We ran transition-state theory on r²SCAN+rVV10 (no better than guessing on published processes) on the initial uptake of HfI4 with no inhibitor on bare Cu(111) versus AlN(0001), with NH2 on three in four of the top Al atoms and NH3 on the rest (precursor at 10 Pa) (remark: this method missed its lab check on sticking probabilities; first steps on ideal surfaces, not a film's selectivity; this approach missed its lab check on selectivity; uptake on Cu(111) may be too high) and found that its log10 of the uptake rate on Cu(111) over that on AlN (150 °C) is 0.0, its log10 of the uptake rate on Cu(111) over that on AlN (250 °C) is 0.0 and its log10 of the uptake rate on Cu(111) over that on AlN (350 °C) is 0.0.